Computed values

Q: What does MACE-MPA-0 (machine-learned potential) give for Ca4Se3SO12 (Pm)?
A: The bulk modulus is 65 GPa.

Task: estimate the optB88-vdW result for a sheet of GeGaSbTe4 (R3m) (1 layer) (remark: doubtful: so small a gap may close between the k-points).
Answer: calculated band gap 0.05 eV

Task: estimate the LDA result for CGeSiSn (No. 156).
Answer: density of states within about 0.2 eV of the Fermi level 0.074 states/eV per atom

Task: estimate the PBE0@PBE result for the point defect Ge_Si (9-fold site) in Os2Si3 (No. 60) (1 in every 24 substituted).
Answer: calculated widest gap near the Fermi level 2.181 eV and calculated gap between filled and empty levels 2.181 eV
In the lab, undoped Os2Si3 (orthorhombic, Pbcn) shows a band gap of 2.3 eV.

Q: What does PBE+D3(BJ) give for the point defect V_Mo^× in MoS2Se2W (No. 187) (supercell of 24 atoms) (remark: doubtful: the moment doesn't fit the electron count, so bands are partly filled on this k-mesh)?
A: The net spin moment of the cell is 1.81 μB and the largest spin moment on one atom is 0.204 μB.

Task: estimate the LDA result for the point defect Br_Te (site 2 of 3) in BiTe (No. 164) (1 in every 18 substituted).
Answer: calculated gap between filled and empty levels 0.000 eV

Q: What does MACE-MPA-0 (machine-learned potential) give for BaHfO6SrTi (No. 216)?
A: The elastic Debye temperature is 529.1 K.

Q: What does PBEsol give for the point defect I_Te in AuNaTe (No. 194) (1 in every 8 substituted)?
A: The calculated gap between filled and empty levels is 0.000 eV.

Task: estimate the PBE result for the point defect Sb_Te (next to 5 Mn and 1 Ni) in Mn3NiTe4 (No. 10) (dopant: Sb, 25%).
Answer: lattice constant a 5.656 Å, lattice constant b 4.072 Å, lattice constant c 7.221 Å, mean distance from the doped site to its 6 nearest neighbours 2.747 Å and change in volume per atom -3.027 %

Q: What does PBE+D3(BJ) give for the (110) face of CuH2Li (No. 122) (6.0-Å-thick slab)?
A: The electron affinity is 2.60 eV.

Q: What does PBE give for a film, in (001) orientation, of CuNi3Sn2 (film thickness ca. 13 Å, Miller indices {001} in the underlying tetragonal lattice, Al substitution at the outermost Sn positions)?
A: The mean distance to the nearest neighbour is 2.485 Å, the height between the outermost atoms is 9.788 Å and the distance from a replaced site to the nearest atom of the rest of the film is 2.462 Å.

Q: What does PBE+D3(BJ) give for the point defect Br_Se in Ga4S3Se (No. 156) (doped at 1 in 4, biaxially strained by -2.4% in the (0001) plane) (remark: doubtful: the moment doesn't fit the electron count, so bands are partly filled on this k-mesh)?
A: The calculated widest gap near the Fermi level is 1.026 eV and the calculated gap between filled and empty levels is 0.000 eV.